{"formula": "PtPdNi₂Si₂", "sg": "#99", "xc": "SCAN", "remark": "doubtful: it includes the strain energy of another functional's geometry", "energy of formation [eV per atom]": -0.72}